First-principles data

## ScAu4In [Cmmm]
PET-OMat-S (machine-learned potential) results
bulk modulus B: 110 GPa

## CuAg [P4/nmm]
DFT-LDA results
computed VBM–CBM gap: 0.00 eV

## HfTiV2Ge2 [I4mm]
DFT (PBEsol) results
density of states N(E) averaged over approximately EF ± 0.4 eV: 0.592 states/eV per atom

## SrCa2SSe2 [Immm]
revTPSS results
remark: doubtful: it includes the strain energy of another functional's geometry
excess enthalpy over a mechanical mixture of Immm Sr3SSe2 and Immm Ca3SSe2: 12.68 meV/atom

## HfSSe [P3m1], -3% equibiaxial strain in (0001)
evGW@r2SCAN results
computed min. direct gap: 2.604 eV

## ErWO4 [Cmmm]
DFT (PBEsol) results
computed VBM–CBM gap: 0.00 eV

## Al2PAs [P3m1], -1.2% equibiaxial strain in (0001)
GFN1-xTB (tight binding) results
remark: without LO-TO splitting
highest Γ-point phonon frequency: 400 cm⁻¹

## BaMg2S3 [P-3m1]
PET-MAD-S 1.6 (machine-learned potential) results
enthalpy of formation: -1.84 eV/atom

## SnCd4Se2Te3 [R3m]
HSE06 hybrid DFT results
atomic volume: 26.6 A^3/atom

## MgGeO3 ilmenite, ε_[0001] = -2%, uniaxial
WC results
energy relative to the unstrained structure: 3.096 meV/atom
σ_uniaxial (tensile > 0): -4.928 GPa

## ZrVSi [P4/nmm], on the lattice of NbVSi
DFT-LDA results
density of states N(E) averaged over approximately EF ± 0.2 eV: 0.443 states/eV per atom

## wurtzite CdO [P63mc]
PBE0 results
remark: doubtful: it includes the strain energy of another functional's geometry
energy relative to zinc blende: -14.50 meV/atom

## La2ZnHgHf2As6 [Pm]
r2SCAN+D3(BJ)-ATM results
density of states N(E) averaged over approximately EF ± 0.4 eV: 0.126 states/eV per atom

## Rh2PtAl3 [P4/mmm]
optB88-vdW results
density of states N(E) averaged over approximately EF ± 0.2 eV: 0.450 states/eV per atom

## Pt3Cu [P4/mmm], lattice parameters set to Au3Cu values
DFT (PBEsol) results
e-ph resistivity at 300 K (I ∥ ab): 19.23 μΩ cm
e-ph resistivity at 300 K (I ∥ c): 22.76 μΩ cm
λ: 0.614
conduction-electron mean free path at 300 K: 4.079 nm

## α-Sr2VO4, +1.6% equibiaxial strain in (100)
PBEsol+DMFT results
largest local d moment surviving at long times in the paramagnet: 0.706 Bohr magnetons
maximum instantaneous local moment of a d shell: 1.579 Bohr magnetons
m*/m_band: 2.175

## PbGe3Si [Imm2], ε_[010] = -3%, uniaxial
r2SCAN+SOC results
density of states N(E) averaged over approximately EF ± 0.2 eV: 0.082 states/eV per atom

## SrAu2O2 [I4_1/amd]
BEEF-vdW results
computed min. direct gap: 1.701 eV

## C3Si4Ge7 [R3m]
DFT (PBEsol) results
remark: without LO-TO splitting
highest Γ-point phonon frequency: 657 cm⁻¹

## B11 TiCu, under +4.5% shear between [100] and [001]
HSE06 hybrid DFT results
lowest zone-centre optic mode frequency (negative when imaginary): 170.6 cm⁻¹

## Sc2Ru2Al [Immm], -0.8% equibiaxial strain in (001)
PBEsol+DMFT results
largest local d moment surviving at long times in the paramagnet: 0.092 Bohr magnetons
maximum instantaneous local moment of a d shell: 1.454 Bohr magnetons
m*/m_band: 1.108

## KRbH2F4 [I422], at 8 GPa
r2SCAN meta-GGA results
computed min. direct gap: 8.500 eV

## GaAlN2 [R-3m], under +1.5% shear between [0001] and [1-100]
MACE-MPA-0 (machine-learned potential) results
energy relative to the unstrained structure: 0.657 meV/atom
shear stress: 1.553 GPa

## K2HfCl2Br4 [C2/m]
DFT (PBEsol) results
remark: doubtful
hole conductivity effective mass (directional harmonic mean): 1.448 m0

## HfSn2 [I4/mmm]
r2SCAN+rVV10+SOC results
density of states N(E) averaged over approximately EF ± 0.2 eV: 0.806 states/eV per atom
mean magnitude of the group velocity on the Fermi surface: 5.306 10⁵ m/s

## TiPdTe4 [P-3m1]
DFT (PBEsol) results
elastic tensor component C44: 23.29 GPa
directionally averaged resistivity–mean free path product: 30.13 10⁻¹⁶ Ω m²
in-plane ρλ product: 23.90 10⁻¹⁶ Ω m²
ρλ figure of merit for c-axis transport: 63.02 10⁻¹⁶ Ω m²
VRH Poisson's ratio: 0.277
longitudinal acoustic velocity (polycrystalline average): 3.311 km/s

## CaF2-type NiSi2, -1.5% equibiaxial strain in (110)
r2SCAN meta-GGA results
computed VBM–CBM gap: 0.00 eV

## PdAg2 [P-3m1]
r2SCAN meta-GGA results
crystal density: 10.91 g cm⁻³
mean nearest-neighbour distance: 2.820 angstrom
lattice parameter along the a axis: 2.852 angstrom
unit cell dimension c: 6.962 angstrom
average distance from the Ag site to its 12 nearest neighbors: 2.855 angstrom

## La3AlC [Pm-3m]
MS2 results
atomic volume: 27.8 A^3/atom

## Cr3Bi2 [R-3m]
PBEsol+DMFT results
largest local d moment surviving at long times in the paramagnet: 0.233 Bohr magnetons
maximum instantaneous local moment of a d shell: 2.013 Bohr magnetons
m*/m_band: 1.285

## AlInGa4P2As4 [C222]
PBEsol+D3 results
atomic volume: 22.7 A^3/atom

## Na2LaBiTeS3 [Pm], ε_[001] = +0.5%, uniaxial
r2SCAN meta-GGA results
lowest zone-centre optic mode frequency (negative when imaginary): 49.45 cm⁻¹
average high-frequency dielectric constant: 6.716
long-wavelength refractive index n∞ averaged over polarisation directions: 2.592